Calculations on ordered Sc0.25Ga0.5Al0.25N (Cmmm) with MACE-MPA-0 (machine-learned potential) yield a frequency of the lowest Γ-point optical mode (negative values denote imaginary frequencies) of 93.46 cm-1.
Calculations on L12 Ni3Ge (under 8 GPa) with PBE yield a frequency of the lowest Γ-point optical mode (negative values denote imaginary frequencies) of 181.1 cm-1.
Calculations on TaVCO (P-6m2) with PBEsol yield a frequency of the lowest Γ-point optical mode (negative values denote imaginary frequencies) of 56.80 cm-1.
With PET-MAD-S 1.6 (machine-learned potential), we obtain for MoAg (Cmme) a frequency of the lowest Γ-point optical mode (negative values denote imaginary frequencies) of -26.43 cm-1.
With PET-OMat-S (machine-learned potential), we obtain for AlN a frequency of the lowest Γ-point optical mode (negative values denote imaginary frequencies) of 231.0 cm-1.
Calculations on AlAgO2 (P63/mmc) with PBEsol yield a frequency of the lowest Γ-point optical mode (negative values denote imaginary frequencies) of 48.55 cm-1, a mean phonon thermal conductivity κph at a temperature of 300 K of 41.90 W m⁻¹ K⁻¹, a lattice thermal conductivity perpendicular to the c axis at 300 K of 45.50 W m⁻¹ K⁻¹, a κph ∥ c at 300 K of 34.71 W m⁻¹ K⁻¹ and a Tr(κL)/3 at 300 K with zero isotopic mass variance of 42.44 W m⁻¹ K⁻¹.
Calculations on CsO3Cl (R3m) with PBEsol yield a frequency of the lowest Γ-point optical mode (negative values denote imaginary frequencies) of 70.96 cm-1.
Calculations on 2H-InCuO2 (P63/mmc) with PBEsol yield a frequency of the lowest Γ-point optical mode (negative values denote imaginary frequencies) of 36.91 cm-1, a mean phonon thermal conductivity κph at a temperature of 300 K of 25.72 W m⁻¹ K⁻¹, a lattice thermal conductivity perpendicular to the c axis at 300 K of 21.81 W m⁻¹ K⁻¹, a κph ∥ c at 300 K of 33.54 W m⁻¹ K⁻¹ and a Tr(κL)/3 at 300 K with zero isotopic mass variance of 26.24 W m⁻¹ K⁻¹.
With PBEsol, we obtain for Mo3NbN4 (P4/mmm) a frequency of the lowest Γ-point optical mode (negative values denote imaginary frequencies) of -326.2 cm-1.
With PET-OMat-S (machine-learned potential), we obtain for Cu2AgTi (I-4m2) a frequency of the lowest Γ-point optical mode (negative values denote imaginary frequencies) of 129.6 cm-1.
Calculations on D022 Al3Ti (under 9 GPa) with PBEsol yield a frequency of the lowest Γ-point optical mode (negative values denote imaginary frequencies) of 225.9 cm-1, a basal-plane ρe-ph at 300 K of 7.912 micro-ohm cm, a phonon-limited resistivity along the c axis at 300 K of 8.431 micro-ohm cm, an EPC constant λ of 0.144 and an average distance an electron travels between collisions at 300 K of 18.26 nm. Experiment gives Al3Ti (I4/mmm) a resistivity of 20 μΩ cm (film, approximate value).
With PET-OMAD-S (machine-learned potential), we obtain for TaHfN2 (P-6m2) a frequency of the lowest Γ-point optical mode (negative values denote imaginary frequencies) of 114.2 cm-1.